PbZrNAs in P3m1, pressure: 4 GPa by r2SCAN meta-GGA -> calculated band gap 0.00 eV
GaCdInO4 in R3m, pressure: 7.5 GPa by mBJ -> calculated band gap 2.67 eV
In3GaS4 in P3m1 by MACE-MPA-0+D3(BJ) (machine-learned potential) (remark: without LO-TO splitting) -> highest zone-center phonon frequency 311 cm-1
alpha-quartz SiO2 in P3221, +2% biaxial strain in the (0001) plane, other dimensions held by DFT (PBEsol) -> energy relative to the unstrained cell 1.597 meV/atom, mean in-plane stress, positive in tension 1.354 GPa